Simulation summary

an isolated pair of neutral Zn and Te atoms, lowest electronic state found, relative to the separate atoms | scalar-relativistic r2SCAN (remark: not checked against measurements) | interaction energy (0.3 Å apart) 9489.0 eV | interaction energy (0.35 Å apart) 6377.9 eV | interaction energy (0.4 Å apart) 4490.5 eV | interaction energy (0.45 Å apart) 3187.9 eV | interaction energy (0.5 Å apart) 2270.8 eV | interaction energy (0.6 Å apart) 1241.5 eV
single gas-phase pair of neutral H atoms, lowest-energy electronic solution found, vs. two non-interacting atoms | scalar-relativistic MP2 (remark: not checked against measurements) | interaction energy (0.25 Å apart) 15.62 eV | interaction energy (0.3 Å apart) 8.370 eV | interaction energy (0.35 Å apart) 3.758 eV | interaction energy (0.4 Å apart) 0.736 eV | interaction energy (0.45 Å apart) -1.270 eV | interaction energy (0.5 Å apart) -2.600 eV
free pair of neutral chromium and tungsten atoms, lowest-energy electronic solution found, vs. two non-interacting atoms | scalar-relativistic Hartree-Fock (remark: not checked against measurements) | interaction energy (0.7 Å apart) 669.9 eV | interaction energy (0.8 Å apart) 376.2 eV | interaction energy (0.9 Å apart) 217.1 eV
free pair of neutral magnesium and lead atoms, lowest-energy electronic solution found, vs. two non-interacting atoms | scalar-relativistic r2SCAN (remark: not checked against measurements) | interaction energy (0.6 Å apart) 830.0 eV | interaction energy (0.7 Å apart) 499.3 eV | interaction energy (0.8 Å apart) 316.0 eV | interaction energy (0.9 Å apart) 203.5 eV
an isolated pair of neutral Rb and Te atoms, lowest electronic state found, relative to the separate atoms | scalar-relativistic MP2 (remark: not checked against measurements) | interaction energy (0.9 Å apart) 374.0 eV | interaction energy (1 Å apart) 245.5 eV | interaction energy (1.1 Å apart) 166.8 eV | interaction energy (1.2 Å apart) 115.4 eV | interaction energy (1.3 Å apart) 80.11 eV | interaction energy (1.4 Å apart) 55.66 eV
free pair of neutral germanium and barium atoms, lowest-energy electronic solution found, vs. two non-interacting atoms | scalar-relativistic CCSD(T) (remark: not checked against measurements) | interaction energy (2.6 Å apart) -0.698 eV
free pair of neutral hafnium and iridium atoms, lowest-energy electronic solution found, vs. two non-interacting atoms | scalar-relativistic r2SCAN (remark: not checked against measurements; lacks spin-orbit coupling, which matters here) | interaction energy (1.1 Å apart) 161.2 eV | interaction energy (1.2 Å apart) 95.82 eV | interaction energy (1.3 Å apart) 55.70 eV | interaction energy (1.4 Å apart) 30.88 eV | interaction energy (1.5 Å apart) 15.52 eV | interaction energy (1.6 Å apart) 6.049 eV
free pair of neutral potassium and barium atoms, lowest-energy electronic solution found, vs. two non-interacting atoms | scalar-relativistic MP2 (remark: not checked against measurements) | interaction energy (0.9 Å apart) 279.2 eV | interaction energy (1 Å apart) 195.1 eV | interaction energy (1.1 Å apart) 136.0 eV | interaction energy (1.2 Å apart) 95.49 eV | interaction energy (1.3 Å apart) 68.83 eV | interaction energy (1.4 Å apart) 49.89 eV
free pair of neutral sulfur and bromine atoms, lowest-energy electronic solution found, vs. two non-interacting atoms | scalar-relativistic PBE0 (remark: not checked against measurements) | interaction energy (1.8 Å apart) -1.096 eV | interaction energy (2 Å apart) -2.562 eV
free pair of neutral bromine and yttrium atoms, lowest-energy electronic solution found, vs. two non-interacting atoms | scalar-relativistic ωB97M-V (remark: not checked against measurements) | interaction energy (2.2 Å apart) -3.603 eV
free pair of neutral molybdenum and silver atoms, lowest-energy electronic solution found, vs. two non-interacting atoms | scalar-relativistic ωB97M-V (remark: not checked against measurements) | interaction energy (2.2 Å apart) -0.022 eV | interaction energy (2.4 Å apart) -0.941 eV
free pair of neutral yttrium and rhodium atoms, lowest-energy electronic solution found, vs. two non-interacting atoms | scalar-relativistic ωB97M-V (remark: not checked against measurements) | interaction energy (0.3 Å apart) 10483.4 eV | interaction energy (0.35 Å apart) 7125.0 eV | interaction energy (0.4 Å apart) 5057.1 eV | interaction energy (0.45 Å apart) 3548.3 eV | interaction energy (0.5 Å apart) 2555.0 eV | interaction energy (0.6 Å apart) 1438.6 eV
an isolated pair of neutral Rh and Ir atoms, lowest electronic state found, relative to the separate atoms | scalar-relativistic r2SCAN (remark: not checked against measurements; lacks spin-orbit coupling, which matters here) | interaction energy (1.1 Å apart) 147.3 eV | interaction energy (1.2 Å apart) 88.82 eV | interaction energy (1.3 Å apart) 53.07 eV | interaction energy (1.4 Å apart) 31.15 eV | interaction energy (1.5 Å apart) 17.29 eV | interaction energy (1.6 Å apart) 8.784 eV
free pair of neutral nickel and niobium atoms, lowest-energy electronic solution found, vs. two non-interacting atoms | scalar-relativistic r2SCAN (remark: not checked against measurements) | interaction energy (0.25 Å apart) 11598.7 eV | interaction energy (0.3 Å apart) 7464.1 eV | interaction energy (0.35 Å apart) 4993.5 eV | interaction energy (0.4 Å apart) 3478.7 eV | interaction energy (0.45 Å apart) 2477.2 eV | interaction energy (0.5 Å apart) 1808.6 eV
free pair of neutral fluorine and osmium atoms, lowest-energy electronic solution found, vs. two non-interacting atoms | scalar-relativistic ωB97M-V (remark: not checked against measurements) | interaction energy (0.5 Å apart) 1002.2 eV | interaction energy (0.6 Å apart) 540.8 eV | interaction energy (0.7 Å apart) 298.0 eV
free pair of neutral tungsten and osmium atoms, lowest-energy electronic solution found, vs. two non-interacting atoms | scalar-relativistic Hartree-Fock (remark: not checked against measurements) | interaction energy (1 Å apart) 279.9 eV